Simulation summary

h-boron nitride (P63/mmc, #194), defect pair of a H interstitial defect and a Mg-for-B substitution, using measured cell parameters, net charge 0 by r2SCAN => Bader charge of N (one atom 3.5 Å from the defect's centre) -2.22 e, Bader charge of B (one atom 3.5 Å from the defect's centre) 2.20 e, Bader charge of B (mean over 2 atoms 3.7 Å from the defect's centre) 2.21 e